- IrSi on top of In2AsP (110): r2SCAN meta-GGA γ_int 1.11 J/m^2
- Gd on top of GaP (001): r2SCAN meta-GGA γ_int -2.84 J/m^2
- Ho on top of InGaAs2 (001): r2SCAN meta-GGA γ_int -3.35 J/m^2
- Mg on top of CdSe (0001): r2SCAN meta-GGA γ_int -1.32 J/m^2
- Tm on CdTe(001): r2SCAN meta-GGA γ_int -2.06 J/m^2
- Ru2Si on top of BeTe (110): r2SCAN meta-GGA γ_int 0.881 J/m^2
- PdIn on top of ZnTe (110): r2SCAN meta-GGA γ_int 0.879 J/m^2
- Er3Si5 on top of InAlP2 (001): r2SCAN meta-GGA γ_int -0.165 J/m^2